Computed values

elementary step Si2H6* → SiH3SiH2* + H* on tetragonal MoSi2(112) (Si termination) with C6H6 pre-adsorbed at 1.8 per nm², simulation cell of 1.65 nm² in the surface plane
functional: RPBE//rev-vdW-DF2
remark: DFT didn't follow the whole path
transition-state level on the energy profile, with the gas-phase reactant as zero: 0.81 eV

splitting of surface-bound HCOOH into surface-bound CHOH and one O adatom on Mo(321) with C6H5C2H5 preadsorbed at an areal density of 1.2 nm⁻², 1.67 nm² cell, PhEt: ethylbenzene
functional: r2SCAN+rVV10//rev-vdW-DF2
remark: the same calculation in rev-vdW-DF2 missed its lab check on clean surfaces' barriers; any barrier to entering the layer is left out
transition-state level on the energy profile, with the gas-phase reactant as zero: -1.61 eV

CH3CH(CH3)OH(a) → CH3CH(CH3)O(a) + H(a) on the Rh(111) surface with a preadsorbed chlorine density of 6.0 atoms/nm², simulation cell of 1.01 nm² in the surface plane
functional: r2SCAN+rVV10//rev-vdW-DF2
remark: the same calculation in rev-vdW-DF2 missed its lab check on clean surfaces' barriers; any barrier to entering the layer is left out; the slab's lower magnetic state isn't used
transition-state level on the energy profile, with the gas-phase reactant as zero: 0.14 eV

the reaction Ni(CH2CHCH2)(Cp)* → Ni(CH2CHCH2)* + (Cp)* on Al/Ni-terminated NiAl(110) precovered with 12.8 Al per nm², 0.94 nm² cell
functional: r2SCAN+rVV10//rev-vdW-DF2
remark: the same calculation in rev-vdW-DF2 missed its lab check on clean surfaces' barriers; the barrier may be far too high, as the path may not begin at the reactant's lowest pose; the saddle has no imaginary mode on a rigid slab; DFT didn't follow the whole path
transition-state level on the energy profile, with the gas-phase reactant as zero: -0.80 eV